cubic CdTe, P_Te–Cl_Te center, charge 0, atom: Cd with 1 P at 2.47 Å and 2 Te at 2.83 Å, 2.5 Å from the defect by PBEsol ΔSCF on r2SCAN geometries (remark: such values missed their lab check, which had only other elements) -> Cd 3d XPS chemical shift relative to the defect-free host 0.06 eV